Simulation summary

harmonic transition-state theory on r²SCAN+rVV10//rev-vdW-DF2 gives the reaction Ru(C6H6)(chd)* → Ru(chd)* + C6H6* on Ru(0001) precovered with 7.5 H per nm² (1.59 nm² cell, chd: 1,3-cyclohexadiene) (remark: the same calculation in rev-vdW-DF2 missed its lab check on clean surfaces' barriers; the path may rise further; only an estimate, as no saddle converged; may be too fast, as any rise to the separated fragments isn't counted) a log10 k_fwd (s⁻¹) at 200 °C of 2.3, a log10 k_fwd (s⁻¹) at 300 °C of 4.0 and a log10 k_fwd (s⁻¹) at 400 °C of 5.3.
harmonic transition-state theory on optB88-vdW//rev-vdW-DF2 gives the H-elimination step cyclo[CH(CH2CH3)CH2CH2CH2CH2CH2]* → cyclo[C(CH2CH3)CH2CH2CH2CH2CH2]* + H* on an Mo(111) slab (remark: the same calculation in rev-vdW-DF2 missed its lab check on barriers) a log10 k_fwd (s⁻¹) at 200 °C of 7.0, a log10 k_fwd (s⁻¹) at 300 °C of 7.9, a log10 k_fwd (s⁻¹) at 400 °C of 8.6, a lg(k_rev/s⁻¹) at 300 °C, site-normalised, unit coverages of 7.5 and a log10 of the reactive sticking probability at 300 °C of -1.2.
harmonic transition-state theory on r²SCAN+rVV10//rev-vdW-DF2 gives the reaction CH3CH2CHCH2* → CH3CHCHCH2* + H* on Rh(111) (remark: the same calculation in rev-vdW-DF2 missed its lab check on barriers; the slab's lower magnetic state isn't used) a log10 k_fwd (s⁻¹) at 200 °C of 10.2, a log10 k_fwd (s⁻¹) at 300 °C of 10.6, a log10 k_fwd (s⁻¹) at 400 °C of 11.0, a lg(k_rev/s⁻¹) at 300 °C, site-normalised, unit coverages of 5.4 and a log10 of the reactive sticking probability at 300 °C of 0.0.